Calculated properties

According to DFT (r2SCAN), CeUO5 in C2/c has an average Bader volume of Ce of 16.1 Å³, an average Bader volume of U of 14.5 Å³ and an average Bader volume of O of 16.4 Å³. At the DFT (r2SCAN) level, CuBeGaSe3 in Cm shows a bulk-to-shear modulus ratio of 1.89, a longitudinal speed of sound of 4.87 km/s, a transverse elastic wave velocity vt of 2.71 km/s, a mean sound velocity vm of 3.02 km/s, a Debye temperature of 330 K and a minimum lattice contribution to the thermal conductivity of 0.77 W/(m·K).